{"compound": "S1 Si1 Y2", "space_group": "I41/amd", "method": "r2SCAN", "D_calc [g/cm³]": 4.24, "energy relative to the most stable decomposition products [meV/atom]": 17, "cohesive energy [eV atom⁻¹]": 5.58, "density of states at the Fermi level [per eV per atom]": 0.15}
{"compound": "In2Te2Se", "space_group": "Cc", "method": "HSE06", "computed energy gap [eV]": 1.70}
{"compound": "Fe8 In1 Zr3", "space_group": "P-4m2", "method": "r2SCAN", "net magnetization [μB/atom]": 1.27}
{"compound": "Cu1 Ga1 Te3 Zn1", "space_group": "C2221", "method": "the Wannier-Mott model (on r2SCAN's masses and permittivity)", "effective Bohr radius of the Mott-Wannier exciton [angstrom]": 84.7, "exciton binding energy E_b (Wannier–Mott model) [eV]": 0.008}